(CH3)3CNH2(ad) → CH3C(CH2)(CH3)NH2(ad) + H(ad) on Cp/Mo(110) (Cp precoverage 2.3 × 10¹⁴ cm⁻²) (A = 1.75 nm²) was studied in harmonic transition-state theory on RPBE//rev-vdW-DF2 (remark: any barrier to entering the layer is left out; may be too fast, as any rise to the separated fragments isn't counted), where its log10 of the reaction probability per collision from the gas (300 °C, if the layer doesn't block it) equals -17.1.

The reaction I* + H* → HI(g) (recombinative desorption) at the two atoms of one dimer (Si-I and Si-H) on otherwise passivated Si(001)-(2×1):Cl surface (simulation cell of area 2.36 nm²) was studied in r²SCAN+rVV10 (remark: this method missed its lab check on barriers; the saddle may be that of another motion), where its activation barrier equals 2.46 eV, its reverse barrier (from the adsorbed products) equals 0.10 eV and its overall barrier (largest rise from any state to a later one, desorption included) equals 3.11 eV.

MoF6 adsorbed on a silicon-terminated Mo3Si(110) slab precovered with 7.4 chlorine atoms per nm² (A = 1.35 nm²) was studied in rev-vdW-DF2 (remark: the layer rearranges into a higher form than its reference, and a lower one may exist), where its net Bader charge on the adsorbate equals -1.11 e, its work function change on adsorption equals 0.39 eV and its highest harmonic wavenumber of the adsorbate equals 690 cm-1.

Br_i diffusion in RhSi in #62 (in its stable configuration Br displaces Si and occupies its site, along [010], where diffusion is fastest) was studied in PBEsol + harmonic transition-state theory on rescaled r²SCAN geometries and vibrations (remark: not checked against measurements; the lowest interstitial has a host atom off its site, which may take a high barrier to reach; the small cell strains the interstitial, raising its energy; the small cell strains the saddle, raising its energy; a lower path may have been missed; most of the impurity would be trapped at vacancies, so a measured diffusivity would be lower), where its log10 of the diffusivity in m²/s (100 °C) equals -31.8, its log10 of the diffusivity in m²/s (400 °C) equals -20.8, its log10 of the diffusivity in m²/s (800 °C) equals -15.7, its activation energy of diffusion (Arrhenius slope at 400 °C) equals 1.84 eV and its log10 of the diffusion prefactor D0 in m²/s (400 °C) equals -7.0.